Computed values

Calculations on Al2Rh3Ti (P4/mmm) with DFT-r2SCAN yield an electric field gradient Vzz at Ti of 1.38 ×10²¹ V/m², an asymmetry parameter η of the Ti EFG tensor of 0.00, a magnitude of e²qQ/h at the Ti site of 8.25 MHz, a position of the highest-frequency peak in the titanium NQR spectrum of 1.77 MHz, an electric field gradient Vzz at Al of -0.36 ×10²¹ V/m² and an asymmetry parameter η of the Al EFG tensor of 0.00.

Calculations on As3BaMn3 (P6_3/m) with DFT-r2SCAN yield a shortest Mn–As distance of 2.48 Å and a shortest Ba–As distance of 3.46 Å.

Calculations on In3MgSn3 (R-3) with DFT-r2SCAN yield a ⟨V_Bader⟩(Mg) of 8.9 Å^3, a ⟨V_Bader⟩(In) of 27.2 Å^3 and a ⟨V_Bader⟩(Sn) of 30.2 Å^3.

With DFT-r2SCAN, we obtain for Mg3Rh4Sn (P4/mmm) a ⟨V_Bader⟩(Mg) of 5.1 Å^3, a ⟨V_Bader⟩(Rh) of 22.3 Å^3 and a ⟨V_Bader⟩(Sn) of 16.1 Å^3.